- scandium trialuminide in Pm-3m, suspended 1.16 nm diameter [110]-oriented nanowire, 36 atoms per repeat, as Al27Sc9: r²SCAN Fermi-level DOS per atom 0.602 states/(eV atom)
- tantalum in Im-3m, unsupported 0.7-nm-thick nanosheet with (110) faces, made, 3 atomic layers, with 6.5 Cl atoms/nm² adsorbed in an ordered layer on the top face: r²SCAN electronic density of states D(E_F) per atom of the conducting material 1.12 states/(eV atom)
- Ir in Fm-3m, randomly placed interstitial B atoms, 2.9 per 100 lattice sites: PBEsol Fermi-level DOS per atom 0.89 states/(eV atom)
- aluminum in Fm-3m, unsupported 0.46-nm-thick nanosheet with (111) faces, made, 2 atomic layers: r²SCAN Fermi-level DOS per atom 0.485 states/(eV atom)
- tantalum nitride in P-6m2, random substitution of nitrogen by chlorine, 5.9 per 100 lattice sites, or 12% of the N sites: r2SCAN on PBEsol geometries Fermi-level DOS per atom 0.25 states/(eV atom)
- NiAl in Pm-3m, free-standing 1.07 nm thick (111) film, 13 atomic layers, both faces Al-terminated, with 7.1 Cl atoms/nm² adsorbed in an ordered layer on the top face: PBEsol on rescaled r2SCAN geometries electronic density of states D(E_F) per atom of the conducting material 0.435 states/(eV atom)
- tungsten in Im-3m, suspended 1.65 nm diameter [111]-oriented nanowire, 37 atoms per repeat: RPBE on rescaled r2SCAN geometries Fermi-level DOS per atom 0.668 states/(eV atom)
- ruthenium monosilicide in Pm-3m, disorder due to antisite defects, long-range order parameter 0.91, where 1 is ordered and 0 random: PBEsol Fermi-level DOS per atom 0.23 states/(eV atom), excess energy per atom over the defect-free crystal 0.129 eV/atom